First-principles data

r2SCAN ΔSCF on r2SCAN+rVV10 geometries run on O(2×1)/Mo(110) with threefold-hollow adsorption at θ_O = 0.5, C atom (in C4H9S; bonded to 3 H and C) of reacted BuSH (split into C4H9S (on Mo) and H (on Mo)), coverage 0.89 per nm² (remark: not checked against measurements; other products may be lower; the hole is probably overscreened in this small cell) finished: core-level C 1s binding-energy shift (relative to C bonded to 3 H and C in gaseous BuSH, after adding the adsorbate-free surface's work function) = -0.86 eV, final-state (screening) part of the C 1s shift (relative to C bonded to 3 H and C in gaseous BuSH, after adding the adsorbate-free surface's work function) = -1.39 eV
HISS run on c-In2O3, H_i-V_O associate, net spin 1 μB at charge +2 and 0 μB at charge +1, in a metastable form at charge +1 (remark: one charge is never the lowest (negative U); the pair isn't bound at some charges; such values missed their lab check) finished: relaxation energy (charge +2, from the geometry of charge +1) = 0.80 eV, Huang Rhys factor (charge +2, from the geometry of charge +1) = 35, effective phonon energy (charge +2, along the +2/+1 configuration coordinate) = 18 meV, effective phonon energy (charge +1, along the +2/+1 configuration coordinate) = 18 meV
r2SCAN-D4/SMD//B3LYP-D4 run on cleavage of the Ge–Ge bond in the Ge cluster model GeH(GeH3)2-GeH3 by aqueous HF2⁻, 3 further explicit waters, etchant at 1 mol/L, direct path with no adduct (remark: this method missed its lab check; ωB97M-V's barriers for Ge and SiGe are far above those from measured etch rates) finished: Gibbs energy barrier at 25 °C (largest rise from the reactants or any minimum reached first) = 157.0 kJ/mol, log10 of the Eyring rate per bond in s⁻¹ (25 °C, 1 mol/L of etchant) = -14.7
RPBE//rev-vdW-DF2 run on adsorbed CO2 on Rh(211) (remark: the same calculation in rev-vdW-DF2 missed its lab check) finished: adsorption energy (negative if bound) = 0.37 eV, formation energy (against H2O(g), CH4(g) and H2(g)) = 2.39 eV
r2SCAN run on GaAl7N8 (space group Cm), Zn_Ga center, an ordered alloy finished: Bader charge of the Zn atom (defect charge -1) = 1.09 e
HSE06 run on monoclinic HfO2 (space group P21/c), vacancy of Hf, charge -3, spin 1/2, about C1 symmetry, nucleus: O with 2 Hf at 2.05 to 2.09 Å and 1 O at 2.20 Å, with the most spin (remark: this charge is never the stable one) finished: isotropic ¹⁷O hyperfine coupling a = -46.3 MHz, axial ¹⁷O hyperfine coupling b (A∥ = a + 2b) = -121 MHz, quadrupole coupling eQVzz/h of ¹⁷O = -13.0 MHz, field-gradient asymmetry η = 0.21, net spin on the atom (in its Voronoi cell) = 0.786 electrons, net s spin on the atom (in its PAW sphere) = 0.012 electrons
rev-vdW-DF2 run on adlayer of NH on the Al termination of Al3Ti(110), 1.4 nm² cell (remark: not checked against measurements) finished: mean formation energy per adsorbate (0.7 per nm², against NH3(g) and H2(g)) = -1.08 eV, mean formation energy per adsorbate (2.1 per nm², against NH3(g) and H2(g)) = -1.11 eV, mean formation energy per adsorbate (4.3 per nm², against NH3(g) and H2(g)) = -1.00 eV, mean formation energy per adsorbate (12.9 per nm², against NH3(g) and H2(g)) = -0.83 eV
a collision-limit estimate on PBE0-D3(BJ) run on gas-phase reaction TiCl4(PMe3) → TiCl4 + PMe3 (remark: not checked against measurements) finished: log10 of an upper bound on the high-pressure rate constant in s⁻¹ (200 °C) = 8.4, log10 of an upper bound on the high-pressure rate constant in s⁻¹ (300 °C) = 10.1, log10 of an upper bound on the high-pressure rate constant in s⁻¹ (400 °C) = 11.3